DFT-r2SCAN gives a-InGaZnO4 + 1 H2O (incorporated molecularly or as 2 OH) (charge 0, as two hydroxyls, with O bonded to Ga at 1.87 Å, In at 2.23 Å, and O bonded to Zn at 1.99 Å, In at 2.12 Å) (remark: a learned potential made the glass) a highest harmonic wavenumber of the defect's atoms, with the host held of 3484 cm-1 and a mean Bader charge of that O of -1.29 e.